Simulation summary

Within CAM-B3LYP, a neutral vacancy on the Na sublattice (16-fold site) in Na₆CoSe₄ [P6₃mc, hexagonal] (supercell size: 44 atoms) is found to have a theoretical widest DOS gap near the Fermi level EF of 3.012 eV, a theoretical HOMO-LUMO gap of 0.859 eV, a total magnetic moment per cell of 11 μ_B and a largest on-site spin moment of 2.559 μ_B.
Within PET-OMAD-S (machine-learned potential), LaPdAs [P6₃/mmc, hexagonal] is found to have a cell volume per atom of 21.8 Å³/atom.
BaPb₃Se₄ [P4/mmm, tetragonal] was studied in HSE, where its theoretical band gap equals 1.39 eV.
Sc₅GeSe₅ [C2/m, monoclinic] was studied in HSE12s, where its cell volume per atom equals 22.0 Å³/atom.
Within HSE, the (110) surface plane of PtNi₄ [I4/m, tetragonal] (4.0 Å thin film) (remark: doubtful: it includes the strain energy of another functional's geometry) is found to have a surface formation energy of 1.77 J m-2.
Within r²SCAN, a substitutional Ru impurity at the Al site in delafossite CuAlO₂ [R-3m, rhombohedral] (1/7 substitution) is found to have a substitutional energy of 6.38 eV.
A substitutional Ba impurity at the Rb site in RbNa₂Au₃Bi₂ [R-3m, rhombohedral] (1/4 substitution) was studied in HSE, where its theoretical widest DOS gap near the Fermi level EF equals 0.251 eV and its theoretical HOMO-LUMO gap equals 0.000 eV.
Within GGA-PBEsol, Sr2Pd4Sn3As [P-4m2] is found to have a density of states N(E) averaged over approximately EF ± 0.4 eV of 0.512 states/eV per atom.
Within SG4, the (11-20) surface of NiAs-type NbS [P63/mmc] (8.1 Å film) is found to have a vacuum work function of 3.86 eV.
Within r²SCAN, a neutral Rb interstitial in Rb₂LiTiCl₆ [P-3m1, trigonal] (supercell size: 30 atoms, reference: pure elements) is found to have a formation enthalpy of -0.30 eV.
Y₃Ni₂AuIn₃ [P-62m, hexagonal] was studied in vdW-DF2 (remark: doubtful: it includes the strain energy of another functional's geometry), where its formation energy from the elements equals -0.46 eV/atom.
AgSbSeS₂ [Cm, monoclinic] was studied in r2SCAN+D3(BJ), where its density of states N(E) averaged over approximately EF ± 0.4 eV equals 0.402 states/eV per atom.
A substitutional Br impurity at the N site (site 2 of 2) in alpha-Mg₃N₂ (1/16 substitution) was studied in PBEsol+D3(BJ) (remark: doubtful: it includes the strain energy of another functional's geometry), where its substitutional energy equals 3.73 eV.
The (11-20) surface plane of RhPt₃ [R-3m, rhombohedral] (5.5 Å thin film) was studied in r²SCAN, where its surface formation energy equals 2.22 J m-2.
Mg substituting for Li in K5LiSb2 [R-3m] (1 in 4) was studied in GGA-PBEsol (remark: doubtful), where its total magnetic moment per cell equals 0.242 μ_B and its largest on-site spin moment equals 0.010 μ_B.
Within HSE, Rh₃Ni₂CuAl₆ [C2/m, monoclinic] is found to have a density of states N(E) averaged over approximately EF ± 0.4 eV of 0.321 states/eV per atom.